DFT results

YVS$_{4}$ [P-1], at 2 GPa by r2SCAN+D3(BJ) (remark: without LO-TO splitting) → highest phonon wavenumber at q = 0 (without LO–TO splitting) 548 cm⁻¹
Cd2SeTe [P3m1] by PET-MAD-S 1.6 (machine-learned potential) (remark: without LO-TO splitting) → highest phonon wavenumber at q = 0 (without LO–TO splitting) 191 cm⁻¹
NaZn$_{2}$AlS$_{4}$ [I-42m] by r2SCAN meta-GGA (remark: without LO-TO splitting) → highest phonon wavenumber at q = 0 (without LO–TO splitting) 445 cm⁻¹
Pb$_{4}$SnTe$_{5}$ [Immm] by DFT (PBEsol) (remark: without LO-TO splitting) → highest phonon wavenumber at q = 0 (without LO–TO splitting) 115 cm⁻¹
cubic Pt$_{3}$Al, +1.6% biaxial strain in the (110) plane, other dimensions held by r2SCAN meta-GGA (remark: without LO-TO splitting) → highest phonon wavenumber at q = 0 (without LO–TO splitting) 196 cm⁻¹
L12 Pt$_{3}$In [Pm-3m] by vdW-DF (remark: without LO-TO splitting) → highest phonon wavenumber at q = 0 (without LO–TO splitting) 161 cm⁻¹
laitakarite (Bi4Se3) [R-3m], +3% biaxial strain in the (0001) plane, other dimensions held by GFN1-xTB (tight binding) (remark: without LO-TO splitting) → highest phonon wavenumber at q = 0 (without LO–TO splitting) 184 cm⁻¹
In$_{5}$GaP$_{5}$As [P3m1], -2% biaxial strain in the (11-20) plane by DFT (PBEsol) (remark: without LO-TO splitting) → highest phonon wavenumber at q = 0 (without LO–TO splitting) 367 cm⁻¹